DFT results

formula & symmetry & case & expt. & method & result \\
\hline
ZnCd$_4$Se$_2$Te$_3$ & Imm2, No. 44 & - & - & Stillinger-Weber (force field) & Voigt–Reuss–Hill shear modulus 23.19 GPa; Young's modulus (Voigt–Reuss–Hill average) 59.97 GPa; Hill-averaged Poisson ratio 0.293; longitudinal sound velocity v$_l$ (polycrystalline) 3.696 km/s; isotropic aggregate V$_S$ 2.000 km/s; θ$_D$^el 213.3 K \\
SnCdRb$_2$Te$_4$ & I$\bar{4}$2m, No. 121 & - & - & r2SCAN & cell parameter a 8.948 Å; unit-cell edge length c 7.470 Å \\
CaCs$_2$H$_4$ & I4/mmm, No. 139 & - & - & r2SCAN+rVV10 & electron effective mass m* 0.64 mₑ \\
Zr$_2$Ti$_4$C$_5$ & C2/m, No. 12 & Nb$_\text{Zr}$ center, 1-in-6 replacement & - & r2SCAN+D3(BJ) & near-Fermi-level density of states (DOS, window half-width ≈ 0.4 eV) 0.448 states/eV per atom \\
ZnSr$_2$Te$_2$F$_2$ & P$\bar{4}$m2, No. 115 & - & - & r2SCAN & cell parameter a 4.241 Å; unit-cell edge length c 9.342 Å \\
calcium zinc oxysulfide (CaZnOS) & P6$_3$mc, No. 186 & (11$\bar{2}$0) face, 3.7 Å thick layer & bulk CaZnOS (hexagonal, P63mc): band gap = 3.7 eV & LDA & calculated energy band gap 3.10 eV \\
Al$_2$Ga$_5$Zn$_4$ & C2/m, No. 12 & (001) face, 12.1 Å thick layer & - & PBEsol & WF 4.36 eV \\
GaScO$_3$ & R3, No. 146 & Ti$_\text{Sc}$ center (site 1 of 2), 1-in-8 replacement & - & HSE06 & calculated largest eigenvalue gap in the neighborhood of the Fermi level 3.342 eV; calculated energy separation between the highest filled and lowest empty states 2.521 eV; total spin moment per cell 1 Bohr magnetons; largest on-site spin moment 0.704 Bohr magnetons \\
AlYCO & P6$_3$mc, No. 186 & - & - & GW (G0W0@r2SCAN) & calculated largest eigenvalue gap in the neighborhood of the Fermi level 2.363 eV; calculated energy separation between the highest filled and lowest empty states 2.363 eV \\
Ag$_2$SrGeS$_4$ & I222, No. 23 & (001) face, 7.6 Å thick layer & - & HSE06 & mean NN distance 2.407 Å; slab thickness between the outermost nuclei 6.538 Å; shortest interatomic distance 2.221 Å \\
GaIn$_3$S$_4$Te$_2$ & Cm, No. 8 & Cl$_\text{S}$ center (site 4 of 4), 1-in-12 replacement & - & r2SCAN+SOC & near-Fermi-level density of states (DOS, window half-width ≈ 0.4 eV) 0.101 states/eV per atom \\
Mo$_5$Ta$_2$ & R$\bar{3}$m, No. 166 & (10$\bar{1}$1) face, 3.8 Å thick layer & - & r2SCAN & WF 4.06 eV \\
SnHgTlKTe$_4$ & I222, No. 23 & - & - & r2SCAN & bulk modulus B 21 GPa \\
LuKO$_2$ & R$\bar{3}$m, No. 166 & (11$\bar{2}$0) face, 6.7 Å thick layer & - & r2SCAN & E$_{vac}$ − E$_{CBM}$ 1.14 eV \\
Zn$_4$Cd$_4$Se$_7$Te & P3m1, No. 156 & Sb$_\text{Se}$ center (site 7 of 7), 14.3% Sb doping & - & optPBE-vdW & calculated energy separation between the highest filled and lowest empty states 0.000 eV \\
GaInFe$_{16}$ & C2/m, No. 12 & - & - & HSE06 & magnetic moment 2.45 Bohr magnetons per atom \\